{"formula": "YZrIr2Al", "sg": "I-4m2", "case": "+2.4% strain along the [001] axis, no transverse cell relaxation", "xc": "HSE", "theoretical VBM–CBM gap [eV]": 0.0}